Computed values

Crystal & Symmetry & Case & Functional & Electron affinity [eV] \\
\hline
tetragonal Cd2 Hg1 S2 Te1(100) surface & I-4m2, #119 & 4.3 Å film & DFT (LDA) & 4.26 \\
rhombohedral Cu1 O1 S1 Sc1(11-20) surface & R-3m, #166 & 5.4 Å film & DFT-PBEsol & 3.52 \\
BeZnS2 & Pmc21 & (010) surface, 12.5 Å film & HSEsol & 2.50 \\
Cs2SnCl6 & P-3m1 & (10-10) surface, 6.2 Å film & hybrid DFT (HSE06) & 2.82 \\
hexagonal LaBr3(0001) surface & P63/m, #176 & 15.6 Å film & DFT (LDA) & 3.39 \\
RbLiPdF6 & P312 & (11-20) surface, 5.2 Å film & DFT-PBEsol & 6.59 \\
monoclinic Co1 S3 Sb1 & C2/m, #12 & 2D form, 1 layer & DFT (LDA) & 5.08 \\
Ba2MgS2I2 & I4/mmm & (100) surface, 9.9 Å film & TM & 2.39 \\